{"compound": "YFeF6", "system": "Co_Fe in a sheet, 25% Co doping", "method": "PBEsol", "ionization potential [eV]": 7.55}